{"formula": "TaNb2CN2", "sg": "Immm, orthorhombic", "xc": "vdW-DF-cx", "remark": "doubtful: it includes the strain energy of another functional's geometry", "E_form [eV per atom]": -1.03}
{"formula": "Heusler MnNi2Sb", "sg": "Fm-3m, cubic", "case": "(1 1 0)-oriented surface, slab thickness = 4.2 Å", "xc": "DFT (PBEsol)", "magnetization M [μ_B/atom]": 1.20}
{"formula": "PtZnAl4", "sg": "I422, tetragonal", "case": "(1 0 0)-oriented surface, slab thickness = 9.2 Å", "xc": "DFT-LDA", "theoretical band gap [eV]": 0.00}
{"formula": "TiTa2NbC4", "sg": "R3m, rhombohedral", "xc": "DFT (PBE)", "near-Fermi-level density of states (DOS, window half-width ≈ 0.4 eV) [states/eV per atom]": 0.327}
{"formula": "Si2CGe", "sg": "P3m1", "xc": "SevenNet-0 (machine-learned potential)", "E_form [eV per atom]": 0.38}
{"formula": "In2Al3Ga3As8", "sg": "C2, monoclinic", "xc": "SCAN", "remark": "doubtful: it includes the strain energy of another functional's geometry", "E_form [eV per atom]": -0.43}
{"formula": "HfTiO4", "sg": "C2/m, monoclinic", "xc": "MACE-MPA-0 (machine-learned potential)", "volume per atom [Å3/atom]": 13.0}
{"formula": "Sn3SSe3Te2", "case": "two-dimensional (2D) nanosheet", "xc": "rSCAN", "theoretical largest Eg near the Fermi energy [eV]": 0.246, "theoretical ε(lowest unoccupied) − ε(highest occupied) [eV]": 0.246}
{"formula": "W2S3Se", "sg": "R3m, rhombohedral", "case": "neutral tungsten vacancy (VW) (next to 3 S and 3 Se), 24-atom host supercell", "xc": "optB88-vdW", "remark": "doubtful: the moment doesn't fit the electron count, so bands are partly filled on this k-mesh", "theoretical ε(lowest unoccupied) − ε(highest occupied) [eV]": 0.000}
{"formula": "Ge-IV", "case": "(1 1 0)-oriented surface, 7.4-Å-thick slab passivated with hydrogen", "xc": "revPBE", "theoretical smallest valence-to-conduction band gap at the same k-point [eV]": 0.403}
{"formula": "HfZrTi6O16", "sg": "Pmmm, orthorhombic", "xc": "HSEsol", "remark": "doubtful: it includes the strain energy of another functional's geometry", "ΔH_mix relative to HfTi3O8 (Immm) and ZrTi3O8 (Immm) [meV atom⁻¹]": 0.166}
{"formula": "Sb2Te3", "sg": "R-3m, rhombohedral", "case": "two-dimensional (2D) nanosheet, 2L", "xc": "PBE+D3(BJ)", "E_vac − E_VBM [eV]": 4.64}
{"formula": "Mg2Zn3O5", "sg": "R3m, rhombohedral", "case": "nitrogen replacing oxygen (NO) (site 4 of 5), substitution level 1/15", "xc": "DFT (PBE)", "unit-cell parameter a [Å]": 3.269, "c [Å]": 39.83, "mean distance between the dopant and its 4 nearest neighbours [Å]": 1.980, "atomic volume change ΔΩ/Ω0 [%]": 0.091}
{"formula": "w-InN", "case": "(11-20)-oriented surface, slab thickness = 3.5 Å", "xc": "HSE06 hybrid DFT", "electron affinity χ [eV]": 4.09, "lab value": "InN (P63mc): electron affinity 5.8 eV (approximate)"}
{"formula": "ZB GaAs", "case": "tellurium replacing arsenic (TeAs), substitution level 1/16", "xc": "DFT (PBE)", "unit-cell parameter a [Å]": 5.800, "mean distance between the dopant and its 4 nearest neighbours [Å]": 2.734, "atomic volume change ΔΩ/Ω0 [%]": 2.948}
{"formula": "A-La2O3", "case": "nitrogen replacing oxygen (NO) (6-fold site), +1% (0001) epitaxial strain, dopant fraction 1/18", "xc": "DFT (PBE)", "unit-cell parameter a [Å]": 3.977, "c [Å]": 6.135, "mean distance between the dopant and its 6 nearest neighbours [Å]": 2.782, "atomic volume change ΔΩ/Ω0 [%]": 0.439}
{"formula": "Zr2Si", "sg": "I4/mcm", "case": "(101) surface, 6.2 Å film", "xc": "DFT (PBEsol)", "work function [eV]": 3.34}
{"formula": "In2GaAl2As5", "sg": "Cm", "case": "Si substituting for As (next to 1 Al and 3 In), 1 in 15", "xc": "DFT (PBE)", "remark": "doubtful", "substitution energy E_sub [eV]": 1.50}
{"formula": "IrPt3Si4", "sg": "Pm", "case": "Mn substituting for Ir, 1 in 4", "xc": "DFT (PBE)", "unit-cell parameter a [Å]": 5.523, "b lattice parameter [Å]": 3.585, "c [Å]": 6.044, "mean distance between the dopant and its 10 nearest neighbours [Å]": 2.603, "atomic volume change ΔΩ/Ω0 [%]": -0.890}
{"formula": "tolbachite (CuCl2)", "case": "two-dimensional (2D) nanosheet, 2L", "xc": "PBEsol+D3", "magnetization M [μ_B/atom]": 0.33}
{"formula": "W2MoSi6", "sg": "C222", "xc": "PET-OMat-S (machine-learned potential)", "Voigt–Reuss–Hill shear modulus [GPa]": 128.1, "Young's modulus (Voigt–Reuss–Hill average) [GPa]": 318.7}
{"formula": "Ba3HfTi2O9", "sg": "P-3m1, trigonal", "xc": "SevenNet-l3i5 (machine-learned potential)", "volume per atom [Å3/atom]": 13.7}
{"formula": "B1 YBi", "case": "(0 0 1)-oriented surface, slab thickness = 12.5 Å", "xc": "PET-OMat-S (machine-learned potential)", "surface energy σ [J/m^2]": 0.47}
{"formula": "Zr2TiPdSi4", "sg": "Pm", "case": "Ga substituting for Si (site 2 of 4), 25% Ga", "xc": "DFT (PBEsol)", "remark": "doubtful: it relaxed to a cell whose proportions differ from the given one's by over 8%", "near-Fermi-level density of states (DOS, window half-width ≈ 0.4 eV) [states/eV per atom]": 0.547}
{"formula": "CdZnO2", "sg": "Cm, monoclinic", "case": "(0 1 0)-oriented surface, slab thickness = 6.8 Å", "xc": "DFT (PBE)", "average nearest-neighbour interatomic distance [Å]": 1.991, "film thickness (nucleus to nucleus) [Å]": 5.411, "shortest interatomic contact [Å]": 1.876}
{"formula": "Ga6SeS5", "case": "two-dimensional (2D) nanosheet", "xc": "DFT-LDA", "E_mix (reference: GaSe and GaS sheets of the same type) [meV atom⁻¹]": 1.962}
{"formula": "SnSi3", "sg": "R3m", "case": "P substituting for Si (next to 4 Si), 1 in 21", "xc": "DFT (PBE)", "substitution energy E_sub [eV]": 0.53}
{"formula": "MgO", "sg": "P42/mnm", "case": "(100) surface, 5.6 Å film", "xc": "AM05", "electron affinity χ [eV]": 1.42, "lab value": "MgO (rocksalt, Fm-3m): electron affinity 0.85 eV (300 K)"}
{"formula": "Ta3NbAs3P", "sg": "C2, monoclinic", "case": "titanium replacing niobium (TiNb), substitution level 1/4", "xc": "r2SCAN meta-GGA", "remark": "doubtful: it includes the strain energy of another functional's geometry", "substitution energy E_sub [eV]": -0.17}
{"formula": "Mg2SnGeN4", "sg": "Pc", "xc": "DFT (PBE)", "remark": "doubtful: it includes the strain energy of another functional's geometry", "E_form [eV per atom]": -0.35}
{"formula": "Pd", "sg": "Fm-3m, cubic", "case": "(1 1 0)-oriented surface, slab thickness = 6.9 Å", "xc": "DFT (PBEsol)", "average nearest-neighbour interatomic distance [Å]": 2.662, "film thickness (nucleus to nucleus) [Å]": 5.302, "shortest interatomic contact [Å]": 2.651}
{"formula": "CaCN2", "sg": "R-3m, rhombohedral", "case": "neutral copper at an interstitial site (Cu_{i}), supercell size: 32 atoms, reference: pure elements", "xc": "AM05", "remark": "doubtful: it includes the strain energy of another functional's geometry", "energy of formation [eV]": 3.66}